At the PET-MAD-S 1.6+D3(BJ) (machine-learned potential) level, monoclinic TeBr₃ (Cm) (remark: without LO-TO splitting) shows a highest-frequency Γ mode without LO–TO splitting of 234 cm^-1.
According to GLLB-SC, ZnO (+1.5% shear deformation between [0001] and [11-20]) has a computed VBM–CBM gap of 2.32 eV. Experiment gives unstrained ZnO (P63mc) a band gap of 3.2 eV (bulk).
At the HSE06 level, triclinic ZnTaVO₆ (P1) (under biaxial strain of +2% in the (001) plane) shows a computed minimum direct energy gap of 4.101 eV.
According to HSE06, tetragonal Cd₃IrAu₂ (P4/mmm) has a bulk modulus of 119 GPa.
At the r2SCAN level, tetragonal TaTi₄C₅ (I4/m) shows an a-axis length of 6.886 Å, a cell length c of 4.363 Å, a D_calc of 6.941 g/cc and an average nearest-neighbor distance ⟨dNN⟩ of 2.163 Å.
At the r2SCAN+rVV10 level, trigonal CaRe₂O₈ (P-3m1) shows an E_form of -2.16 eV atom⁻¹.
At the r2SCAN level, HgCd3SSe3 (Cm) shows a hole conductivity effective mass (directional harmonic mean) of 0.191 m0 and an ω_max(Γ) of the simulation cell of 260.5 cm^-1.
At the AM05 level, rhombohedral V₄Mo (R-3m) (under an applied pressure of 8 GPa) shows a cell volume per atom of 13.0 Å³/atom.
At the r2SCAN level, cubic BaPt₄Ga (F-43m) shows a cell volume per atom of 19.3 Å³/atom.
According to HSEsol, Hf2Ti2C (P-3m1) has a density of states N(E) averaged over approximately EF ± 0.2 eV of 0.409 states/eV per atom, a G_Hill of 94.06 GPa, a modulus of elasticity (Hill average) of 229.8 GPa, an elastic constant C11 of 300.1 GPa, an elastic constant C12 of 85.41 GPa and an elastic constant C13 of 54.06 GPa.
At the rMS-RPBEl level, Sr2CuO3 (Immm) (+1% biaxial strain in the (010) plane) shows a density of states N(E) averaged over approximately EF ± 0.2 eV of 0.122 states/eV per atom, an E(ε) − E(0) of 1.401 meV/atom and a direction-averaged in-plane stress σip (positive for tension) of 1.738 GPa.
At the HSE06 level, rhombohedral Al₅NAs₄ (R3m) shows an average electron effective mass of 0.15 m0.